Computed values

Task: estimate the harmonic transition-state theory on RPBE//rev-vdW-DF2 result for the reaction RuOF* → RuO* + F* on Ru(0001) precovered with 5.9 I per nm² (1.02 nm² cell) (remark: the barrier may be too low, as DFT didn't follow the whole path).
Answer: decadic logarithm of the forward rate coefficient in s⁻¹ at 200 °C 1.9, decadic logarithm of the forward rate coefficient in s⁻¹ at 300 °C 3.7, decadic logarithm of the forward rate coefficient in s⁻¹ at 400 °C 4.9 and 300 °C reverse rate constant per site at unit coverages, log10(k/s⁻¹) 1.6

Task: estimate the harmonic transition-state theory on r²SCAN+rVV10//rev-vdW-DF2 result for cyclo[CCCCHCHCH]_ad → CCHCHCHCC_ad on the (211) surface of Rh (remark: the same calculation in rev-vdW-DF2 missed its lab check on barriers; the barrier may be too low, as DFT didn't follow the whole path; the slab's lower magnetic state isn't used).
Answer: decadic logarithm of the forward rate coefficient in s⁻¹ at 200 °C 8.1, decadic logarithm of the forward rate coefficient in s⁻¹ at 300 °C 8.9, decadic logarithm of the forward rate coefficient in s⁻¹ at 400 °C 9.5 and decadic logarithm of the backward rate coefficient in s⁻¹ at 300 °C 2.2

Q: What does harmonic transition-state theory on r²SCAN+rVV10//rev-vdW-DF2 give for the dissociation of adsorbed MoO2Cl2 into adsorbed MoO2Cl and Cl on B-precovered Mo(110) (23.2 B atoms per nm²) (surface cell area 1.12 nm²) (remark: the same calculation in rev-vdW-DF2 missed its lab check on clean surfaces' barriers; may be too fast, as any rise to the separated fragments isn't counted)?
A: The decadic logarithm of the forward rate coefficient in s⁻¹ at 200 °C is 6.3, the decadic logarithm of the forward rate coefficient in s⁻¹ at 300 °C is 7.3, the decadic logarithm of the forward rate coefficient in s⁻¹ at 400 °C is 8.1 and the log10 of the reactive uptake coefficient per gas-surface collision at T = 300 °C is 0.0.

Q: What does harmonic transition-state theory on r²SCAN+rVV10//rev-vdW-DF2 give for the reaction CF3* → CF2* + F* on Ir(111) (remark: the same calculation in rev-vdW-DF2 missed its lab check on barriers)?
A: The decadic logarithm of the forward rate coefficient in s⁻¹ at 200 °C is 9.6, the decadic logarithm of the forward rate coefficient in s⁻¹ at 300 °C is 10.1, the decadic logarithm of the forward rate coefficient in s⁻¹ at 400 °C is 10.4 and the 300 °C reverse rate constant per site at unit coverages, log10(k/s⁻¹) is 11.0.